DFT results

At the r2SCAN meta-GGA level, a Si antisite on the Hf site complexed with a B dopant on a Si site in hafnon (hafnium(IV) silicate) (charge -2, Cs symmetry, local vibrational mode: the highest of 3, in a phonon gap) shows a fractional contribution of the defect's boron atom to the kinetic energy of the mode of 0.36, a proportion of the vibrational mode's kinetic energy carried by an O neighbour 1.46 Å away from the B of the defect (greater share of 2 such neighbours) of 0.25, a proportion of the vibrational mode's kinetic energy carried by an O neighbour 1.46 Å away from the B of the defect (lesser share of 2 such neighbours) of 0.22, a proportion of the vibrational mode's kinetic energy carried by an O neighbour 1.55 Å away from the B of the defect (greater share of 2 such neighbours) of 0.05, a proportion of the vibrational mode's kinetic energy carried by an O neighbour 1.55 Å away from the B of the defect (lesser share of 2 such neighbours) of 0.05 and an angle between the c axis and the displacement of the defect B atom of 3 deg.